When Ni8Sn [I4/mmm, No. 139] is calculated with r²SCAN, the bulk modulus is 196 GPa.
We ran r²SCAN on Ba5MgAg4 [P4/mmm, No. 123] and found that its bulk modulus is 23 GPa.
When SrWF5 [C2/c] is calculated with r2SCAN+U, the bulk modulus is 67 GPa.
When Sr2Ag7Ga [P-4m2, No. 115] is calculated with r²SCAN, the bulk modulus is 57 GPa.